First-principles data

| Formula | Symmetry | System | Functional | Remark | Result |
|---|---|---|---|---|---|
| HfZrO4 | Pc | Al on Hf's site next to Ga on Hf's site, an ordered alloy | PBE0 | some electrons of Al_Hf–Ga_Hf(-4) may be the host's own; Al_Hf–Ga_Hf(-4) may not be converged; some electrons of Ga_Hf(-3) may be the host's own; the host may rearrange around Ga_Hf(-3) | binding energy Eb for (Al_Hf–Ga_Hf)′′′′ formed from Al_Hf′ + Ga_Hf′′′ (isolated defects minus complex) 0.26 eV |
| m-zirconia | - | N-Ti pair (N_O–Ti_Zr) | r²SCAN | N_O–Ti_Zr(+5) may not be converged | binding energy Eb for (N_O–Ti_Zr)••••• formed from N_O••••• + Ti_Zr× (isolated defects minus complex) 0.89 eV |